First-principles data

Task: estimate the PBEsol on HSE06 geometries result for a Ti-for-Hf substitution adjacent to interstitial N in monoclinic HfO₂ (space group P2₁/c) (charge +2, spin 1/2, about C1 symmetry, nucleus: Ti with 7 O at 1.88 to 2.22 Å and 1 N at 2.59 Å, part of the defect, 2.59 Å from the atom with the most spin).
Answer: site spin magnetisation (Voronoi-cell integration) 0.013 electrons